DFT results

With r2SCAN, we obtain for Al4FeZr (P4/nmm) a density of 4.47 g/cc, an energy above the lowest-energy combination of other phases of 49 meV per atom, a cohesive energy of 4.53 eV/atom and a DOS(EF) of 0.35 per eV per atom. With HSE06, we obtain for NbO8Ta2 (P-1) a calculated energy band gap of 3.69 eV.